First-principles data

Calculations on adsorbed CH₃CH(CH₃)OH → adsorbed CH₃CH(CH₃)O + adsorbed H on Rh(111) bearing 2.5 Me-amd ligands per nm² (1.57 nm² cell, Me-amd: N,N'-dimethylacetamidinate) with rev-vdW-DF2 (remark: this method missed its lab check on clean surfaces' barriers) yield a barrier height from the adsorbed reactant to the transition state of 0.71 eV. With DFT (r2SCAN), we obtain for Ag_{Mg} in MgO (spin state with total moment 2 μB for defect charge +1 and 1 μB for defect charge 0) (remark: such values missed their lab check) a relaxation energy in charge state +1, from the equilibrium geometry of charge state 0 of 0.98 eV, a Huang–Rhys S of the final charge state +1 after a vertical transition at the geometry of charge state 0 of 14, a ħΩ (charge +1, +1/0 configuration coordinate) of 58 meV, a relaxation energy in charge state 0, from the equilibrium geometry of charge state +1 of 1.09 eV, a Huang–Rhys S of the final charge state 0 after a vertical transition at the geometry of charge state +1 of 16 and a ħΩ (charge 0, +1/0 configuration coordinate) of 61 meV. With LAK on r2SCAN geometries, we obtain for an O atom (bonded to 3 In; 2.64 Å from the defect) at interstitial H (charge +1; as a hydroxyl; nearest metals In at 2.4 Å, In at 2.6 Å, In at 2.7 Å, Ga at 2.8 Å and Ga at 2.8 Å) in non-crystalline In–Ga–Zn oxide with [In]:[Ga]:[Zn] = 4:1:1 (remark: such values missed their lab check; a learned potential made the glass; includes a lasting rearrangement of the glass) a ¹⁷O NMR quadrupolar coupling parameter C_Q of 4.68 MHz. With collision-limit rate theory on CCSD(T)//ωB97X-D3(BJ), we obtain for the gas-phase conversion of Al(OH)₂F to Al(OH)₃ via protonolysis by H₂O with release of HF (remark: the same calculation in ωB97M-V missed its lab check on rates; no saddle was found, and the real rate may be far lower) a log10 of the upper-bound bimolecular rate constant in cm³/(molecule·s) at 100 °C (high-pressure limit) of -16.5, a log10 of the upper-bound bimolecular rate constant in cm³/(molecule·s) at 200 °C (high-pressure limit) of -15.1, a log10 of the upper-bound bimolecular rate constant in cm³/(molecule·s) at 300 °C (high-pressure limit) of -14.1 and a log10 of the upper-bound bimolecular rate constant in cm³/(molecule·s) at 400 °C (high-pressure limit) of -13.5.